DFT results

Compound & Space group & Theory & Result \\
\hline
BaMg3GeN4 & I4/m & DD-r2SCANH with spin-orbit coupling & calculated band gap E$_g$ 3.79 eV \\
LiCuAl$_2$S$_4$ & Pc & an optimally tuned hybrid (PBE-based, with a spin-orbit correction) & calculated smallest vertical gap minus fundamental gap at the optimally tuned hybrid level 0.00 eV \\